Calculated properties

Q: What does DFT (r2SCAN) give for an In atom (bonded to 6 O; 3.99 Å from the defect) at an O vacancy holding two H (charge 0; as two H on metals; the missing O was bonded to 3 In and 1 Zn; nearest metals In at 1.8 Å, Zn at 2.0 Å, In at 2.2 Å, In at 2.6 Å and Ga at 3.5 Å) in am-InGaZnO<sub>4</sub> (remark: not checked against measurements; a learned potential made the glass; includes a lasting rearrangement of the glass; with the core hole its sign may differ)?
A: The In 1s XPS binding energy shift (initial-state approximation) referenced to the mean of all In sites in the defect-free film is -0.14 eV and the initial-state chemical shift of the In 1s XPS binding energy from the same atom's defect-free value is -0.19 eV.

Q: What does r²SCAN+rVV10 give for dicarbonyl(cyclopentadienyl)(ethyl)ruthenium adsorbed on a full inhibitor layer of acetic acid (bound by AcOH + OH* → C2H3O2* + H2O; 0.7 per nm²) on methylated amorphous SiO<sub>2</sub> with 2.8 Si-CH<sub>3</sub>/nm² and 1.4 OH/nm² (model of SiOCH) (surface cell area 1.45 nm²) (remark: not checked against measurements; one patch of a glass that a learned potential made; the slab may have a lower form)?
A: The molecular adsorption energy (negative if bound) is -0.59 eV.